polar o-phase (Pca21) HfO2 (101) film with 8 layers of metal ions and vacuum on both sides, polar axis c, 1×2 cell, with 1 × (F⁻ added on the positive face and O replaced by F on the negative face) per 73 Å² cell
functional: r2SCAN+rVV10
remark: not checked against measurements; includes the effect of the field from its faces' net charge; the bare film is only metastable
reaction energy ΔEr of the bare film with HF, releasing H2O, per pair of charges placed on the faces (negative if exothermic): -5.072 eV

polar o-phase (Pca21) ZrO2 (101) film with 8 layers of metal ions and vacuum on both sides, polar axis c, with 1 × (Cl⁻ added on the positive face and H⁺ added on the negative face) per 37 Å² cell
functional: HSE06 on r2SCAN+rVV10 geometries
remark: not checked against measurements; the bare film is only metastable
energy of reaction of the pristine film with HCl, per charge pair formed on its faces (negative if exothermic): -3.388 eV

antipolar o-Hf0.5Zr0.5O2 (001) film (Pbca, freestanding, 6 cation layers thick), indexed on a 10.0 × 5.2 × 5.1 Å cell, Hf and Zr in alternate planes, with 2 × (O replaced by 2 F) on each face per 53 Å² cell
functional: r2SCAN on r2SCAN+rVV10 geometries
remark: not checked against measurements; the bare film is only metastable
surface reaction energy for HF on the bare film, per O swapped for 2 F with H2O eliminated (negative if downhill): -3.154 eV